Computed values

4H-carborundum [P6₃mc, no. 186], Si_C–V_C, 4H polytype, charge 0, on the C site with 4 Si at 1.89 Å and the C site with 4 Si at 1.88 to 1.90 Å, atom: Si with 4 Si at 2.16 to 2.23 Å, part of the defect by r2SCAN ΔSCF (remark: such values missed their lab check; the frozen core may make Si's shifts 10 to 20% too large) → Si 2p XPS chemical shift vs. the mean of all silicon sites in the defect-free crystal -2.74 eV, initial-state Si 2p binding-energy shift with respect to the Si site average in the pristine crystal -2.34 eV, core-hole screening component of the Si 2p XPS chemical shift with respect to the mean over silicon sites in the defect-free crystal -0.40 eV